Calculated properties

PBEsol gives strontium gold zinc germanide (SrAuZn$_{2}$Ge) [I4mm] an E$_{f}$ of -0.49 eV atom⁻¹.